First-principles data

## In$_{4}$AlP$_{3}$As$_{2}$ [R3m]
GGA-PBEsol results
lowest q = 0 optical phonon frequency ν$_{opt}$ (minus sign if imaginary): 33.34 cm^-1
average lattice thermal conductivity at room temperature: 16.84 W m⁻¹ K⁻¹
300 K lattice thermal conductivity (LTC) transverse to the c axis: 18.46 W m⁻¹ K⁻¹
κ$_{L}$ along the c axis at room temperature: 13.58 W m⁻¹ K⁻¹
orientation-averaged phonon thermal conductivity at room temperature for isotopically pure material: 16.87 W m⁻¹ K⁻¹

## Al5P3As2 [R3m]
GGA-PBEsol results
lowest q = 0 optical phonon frequency ν$_{opt}$ (minus sign if imaginary): 58.09 cm^-1